First-principles data

tetragonal LaC2 [I4/mmm], +1.2% biaxial strain in the (001) plane
functional: WC
electronic density of states near the Fermi level (within about 0.2 eV): 0.336 states/eV per atom
⟨vF⟩: 7.419 10⁵ m/s
energy difference ΔE with respect to the unstrained lattice: 3.446 meV/atom
direction-averaged in-plane stress σip (positive for tension): 2.651 GPa